Calculated properties

According to r²SCAN-D4/SMD//B3LYP-D4, the aqueous cleavage of the Si-O bond of SiF3-OSi(OH)3 (a cluster model of SiO2) by H3PO4 (4 further explicit waters, etchant at 1 mol/L, associative path) (remark: this method missed its lab check; the vibrations don't confirm a saddle) has a Gibbs free energy of the fifth transition state (Si–O bond cleavage) relative to the separated reactants at 25 °C of 34.1 kJ/mol.
At the LC-ωPBE-D3(BJ)/SMD//B3LYP-D4 level, the aqueous cleavage of the Si-O bond of SiF3-OAl(OH)3⁻ (a cluster model of a silicate of Al) by water (helped by H3PO4) (3 further explicit waters, etchant at 1 mol/L, associative path) (remark: this method missed its lab check; the vibrations don't confirm a saddle; includes the metal's uptake of water; the metal may hold too few waters; forms with a further bridge, which can be much lower, were left out) shows a Gibbs free energy of the fifth transition state (Si–O bond cleavage) relative to the separated reactants at 25 °C of 32.6 kJ/mol.
According to ωB97M-V/SMD//B3LYP-D4, the rupture of the Si–N linkage of Si(NH2)F2-N(SiH3)2, a molecular model of silicon nitride, by HF together with HCl in aqueous medium (3 further explicit waters, etchant at 1 mol/L, its parts already together, associative path) (remark: this method missed its lab check; a structure keeps a stray imaginary mode) has a Gibbs free energy of the fifth transition state (Si–N bond cleavage) relative to the separated reactants at 25 °C of -58.5 kJ/mol.
According to ωB97M-V/SMD//B3LYP-D4, the NH3-assisted Si(NH2)2F-N(SiH3)2 + H2O reaction (aqueous Si–N cleavage, silicon nitride cluster model) (3 further explicit waters, etchant at 1 mol/L, associative path) (remark: this method missed its lab check) has a Gibbs energy of the fifth transition state relative to the separated reactants (Si-O forms, 25 °C) of 49.2 kJ/mol, a ΔG of the fifth intermediate (adduct) vs. separated reactants at 25 °C of -36.1 kJ/mol, a Gibbs free energy of intermediate 6 (adduct) relative to the separated reactants at 25 °C of 31.4 kJ/mol, a free energy of the seventh TS referenced to infinitely separated reactants (H transfer) at 25 °C of 39.1 kJ/mol, a Gibbs free energy of intermediate 7 (adduct) relative to the separated reactants at 25 °C of 25.4 kJ/mol and a Gibbs energy of the eighth transition state relative to the separated reactants (Si-N breaks, 25 °C) of 27.7 kJ/mol.